- monoclinic yttrium oxytungstate in P2/c, monoclinic: r2SCAN bulk modulus B_0 165 GPa
- Zr3TiN4 in R-3m: r²SCAN+rVV10 bulk modulus B_0 271 GPa